DFT results

Compound, Symmetry, System, Method, Mean NN distance [Å], Slab thickness between the outermost nuclei [Å], Minimum interatomic distance [Å]
In2 La6 Sb1, P-62m, "(10-10) face, slab thickness = 7.5 Å", DFT-r2SCAN, 3.262, 5.588, 3.194
TiAl3-type VPt3, -, "(100) face, slab thickness = 7.7 Å", DFT-PBEsol, 2.600, 5.780, 2.568
Br3 Cs1 Zn1, C2/m, "(001) face, slab thickness = 11.6 Å", DFT-HSE06, 2.661, 8.779, 2.362
Bi1 Ga3, P63/mmc, "(0001) face, slab thickness = 6.9 Å", DFT-PBEsol, 2.957, 4.706, 2.925